We ran DFT-r2SCAN on an O monovacancy close to the am-SiO2/beta-Ga2O3(-201) heterointerface (3.0 Å into the β-Ga2O3 from interface 2, at a site bonded to 4 Ga) (remark: one site in one model; shallow levels aren't counted; includes a wider rearrangement of the stack) and found that its thermodynamically stable charge state with Fermi level at the valence band edge of β-Ga2O3 is 2 e and its stable charge with the Fermi level at the CBM of β-Ga2O3 is 0.00 e.
We ran HISS on Hg on Ti's site in rutile TiO2 (space group P42/mnm) (net spin 1 μB at charge -1 and 0 μB at charge -2) (remark: one charge is never the lowest (negative U); depends on the cell's size; the host also self-traps holes; such values missed their lab check) and found that its vertical optical emission energy, defect to valence band, charge -2 before capture is 0.16 eV and its vertical photoionization energy for hole emission from charge state -1 is 2.23 eV.
When P on In's site near the interface of Al2O3 on In-terminated InP(001) (0.9 Å into the InP from interface 1, the upper cation-terminated (001) face of InP against Al2O3, at a site bonded to 2 O + 2 P) is calculated with DFT-HSE06 (remark: one site in one model; a metastable level; includes a wider rearrangement of the stack; a charge may be bound only by the small cell; this method missed its lab check), the (+1/0) charge transition level above the VBM of InP is 0.76 eV, the trap level (+1/0) below EC of InP is 0.56 eV, the Et − Ev (+1/0), a-Al2O3 is 2.48 eV and the EC − Et (+1/0, a-Al2O3) is 2.96 eV.
When an N atom (bonded to 2 C and Zr, and to Cu of the surface; one of 3 alike) of intact adsorbed ZrCp(NMe2)3 on pristine Cu(111) (coverage 0.67 per nm²) is calculated with PBEsol ΔSCF on r²SCAN+rVV10 geometries (remark: its lab check passed, but had no case like this), the binding energy of the N 1s photoemission line (zero at the Fermi level, calibrated using one measured line) is 398.58 eV.
We ran ωB97X-D3(BJ) on the gas-phase protolysis Ru(acac)2(CO)2 + H2O2 → Ru(acac)(OOH)(CO)2 + Hacac (Hacac: acetylacetone (enol), acac: acetylacetonate) and found that its entropy of activation at 298 K with respect to the free reactants (singlet channel, 1 bar standard state) is -165.5 J/(mol K) and its ZPE correction to the singlet barrier height measured from the isolated reactants is -4.5 kJ mol⁻¹.
We ran DFT-HSE06 on DB_In (back bonds to 2 As + 1 O) near the Al2O3/InAs interface on the In-terminated (001) face of InAs (0.7 Å into the InAs from interface 2, the lower cation-terminated (001) face of InAs against Al2O3, total charge 0, reaction: among the atoms of In• + HF, a step that breaks In-As and F-H and forms In-O, In-H and Al-F) (remark: one path at one site in one model; a more direct path may be much lower; not checked against measurements) and found that its transition-state energy, ETS, with the bare neutral dangling bond and HF in the gas phase as the energy zero is 1.24 eV.
When an N dangling bond (backed by two Si) near the interface of Si3N4 on GaN(1-100) (3.4 Å into the amorphous Si3N4 from interface 2, total charge 0, reaction: N• + H2 → N-H + H) is calculated with DFT-r2SCAN (remark: one path at one site in one model; not checked against measurements), the asymptotic reaction energy (separated reactants to separated products) is -0.11 eV.
We ran DFT-HSE06 on H-decorated Al vacancy near the interface of amorphous Al2O3 on amorphous InGaZnO4 (1.8 Å into the amorphous Al2O3 from interface 1) (remark: one site in one model; the passivant doesn't stay bonded at the defect; its depth differs with its charge) and found that its total spin magnetic moment (q = 0) is 0.00 μ_B, its length of the shortest bond formed by the H atom, with O, charge state 0 is 1.001 angstrom and its partial charge of the hydrogen atom from intrinsic atomic orbitals, charge state 0 is 0.39 e.
We ran binary-encounter-Bethe (BEB) theory on G0W0 levels//ωB97X-D3(BJ) on gaseous SeO2Cl2 (name: dichlorodioxoselenium) (remark: not checked against measurements) and found that its E(σ_max) for electron-impact ionization is 81 eV.
We ran DFT-r2SCAN on interstitial Fe in amorphous Si3N4 (charge +3, Fermi level at mid-gap, mean over cells' lowest sites) (remark: not checked against measurements; a learned potential made the glass; charge or spin leaves the guest in some cells; the guest binds to a flaw of the glass in some cells) and found that its insertion energy relative to bulk Fe is 4.16 eV and its solution energy relative to a free Fe atom is -0.47 eV.
When initially bare rutile GeO2(110), after replacing 1.9 O per nm² by S (1.07 nm² cell) is calculated with r²SCAN+rVV10 (remark: sensitive to the slab's thickness), the average Bader charge on added S atoms coordinated to 2 Ge is -0.78 e and the ⟨d(S–Ge)⟩ for added S bonded to 2 Ge is 2.209 angstrom.
We ran DFT-r2SCAN on an In atom (bonded to 5 O; 2.82 Å from the defect) at interstitial H (charge +1; as a hydroxyl; nearest metals In at 2.6 Å, In at 2.6 Å, In at 2.6 Å, In at 2.8 Å and In at 3.4 Å) in amorphous In-Zn oxide (In:Zn = 5:1) (remark: such values missed their lab check, which had only other elements; a learned potential made the glass) and found that its ¹¹⁵In nuclear quadrupole coupling constant (C_Q) is 227 MHz and its η (EFG) is 0.39.